Calculations on Ta3W5 in R32 with DFT (LDA) (remark: doubtful: it includes the strain energy of another functional's geometry) yield a formation energy of 0.06 eV/atom.

Calculations on Al4B2P5Sb in P3m1 with PET-OMat-S (machine-learned potential) yield a formation energy of -0.17 eV/atom.

Calculations on PbPtTi in F-43m with PET-OMat-S+D3(BJ) (machine-learned potential) yield a formation energy of -0.46 eV/atom.

With DFT-HSE06, we obtain for PbCoMg in P4/nmm a formation energy of 0.24 eV/atom.